RbInCrF4 (space group Cm) by r²SCAN+U => maximum on-site magnetic moment 2.90 μ_B, μ0M 0.00 T
Cu2FeVO4 (space group P2/m) by r²SCAN+U => maximum on-site magnetic moment 3.96 μ_B, μ0M 0.39 T, energy by which FM order is favored over the best competing order -31 meV per magnetic atom
Zn2Co4Gd3Si6 (space group No. 139) by r2SCAN => maximum on-site magnetic moment 7.12 μ_B, μ0M 0.44 T, absolute DOS spin polarization at EF 42 %, energy by which FM order is favored over the best competing order -7 meV per magnetic atom
LiOsWO6 (space group P-421m) by r²SCAN+U => maximum on-site magnetic moment 1.10 μ_B, μ0M 0.00 T, energy by which FM order is favored over the best competing order -192 meV per magnetic atom
LiNiMn3F12 (space group Fdd2) by r²SCAN+U (remark: the magnetic order is undecided) => maximum on-site magnetic moment 3.37 μ_B, μ0M 0.81 T, energy by which FM order is favored over the best competing order 0.7 meV per magnetic atom
CuAl2Cl8 (space group P21/c) by r2SCAN (remark: the magnetic order is undecided) => maximum on-site magnetic moment 0.58 μ_B, μ0M 0.04 T
Mn4GeS8 (space group F-43m) by PBEsol => maximum on-site magnetic moment 0.93 μ_B, μ0M 0.23 T, absolute DOS spin polarization at EF 45 %, energy by which FM order is favored over the best competing order 20 meV per magnetic atom
MnRbCs2Cl5 (space group No. 140) by PBE => maximum on-site magnetic moment 4.12 μ_B, μ0M 0.00 T, energy by which FM order is favored over the best competing order 0.0 meV per magnetic atom
dittmarite-type KMnPO4·H2O by r²SCAN+U => maximum on-site magnetic moment 4.21 μ_B, μ0M 0.00 T, energy by which FM order is favored over the best competing order -9 meV per magnetic atom
Ru2FeHf (space group No. 225) by r2SCAN => maximum on-site magnetic moment 3.40 μ_B, μ0M 0.83 T, absolute DOS spin polarization at EF 57 %, energy by which FM order is favored over the best competing order 11 meV per magnetic atom
RbMnO2 (space group P21/m) by r²SCAN+U+rVV10 => maximum on-site magnetic moment 3.29 μ_B, μ0M 0.00 T, energy by which FM order is favored over the best competing order -46.9 meV per magnetic atom
CoMnVB2 (space group No. 44) by r2SCAN => maximum on-site magnetic moment 2.56 μ_B, μ0M 0.48 T, absolute DOS spin polarization at EF 44 %, energy by which FM order is favored over the best competing order 79 meV per magnetic atom
Ba4Ca2Bi3 (space group I4/mmm) by r2SCAN => maximum on-site magnetic moment 0.08 μ_B, μ0M 0.01 T, absolute DOS spin polarization at EF 0.0 %
Mn3Br8 (space group C2/m) by r²SCAN+U+rVV10 => maximum on-site magnetic moment 4.46 μ_B, μ0M 0.50 T, absolute DOS spin polarization at EF 100 %, energy by which FM order is favored over the best competing order 8 meV per magnetic atom
Mn6NiSb6 (space group P-62m) by r2SCAN => maximum on-site magnetic moment 3.84 μ_B, μ0M 0.98 T, absolute DOS spin polarization at EF 2 %, energy by which FM order is favored over the best competing order 34 meV per magnetic atom
Co3NbO6 (space group R3) by r²SCAN+U => maximum on-site magnetic moment 2.56 μ_B, μ0M 0.00 T, energy by which FM order is favored over the best competing order -9 meV per magnetic atom